crystal  system  method  Wiberg bond index of the Si–H bond to the leaving group  IAO charge on the central Si atom [e]  IAO atomic charge on the departing H atom [e]  WBI of the newly formed Si–O bond
second intermediate in the aqueous cleavage of the Si-H bond of SiH(NH2)2-H (a cluster model of hydrogen-rich nitride or polysilazane) by water  3 further explicit waters, in pure water, associative path; at this point: adduct  ωB97M-V/SMD//B3LYP-D4  0.85  1.28  -0.23  0.58
the intermediate in the aqueous cleavage of the Si-H bond of SiH(SiH3)F-H (a cluster model of silicon) by water  3 further explicit waters, in pure water, associative path; at this point: adduct  ωB97M-V/SMD//B3LYP-D4  0.90  0.93  -0.20  0.44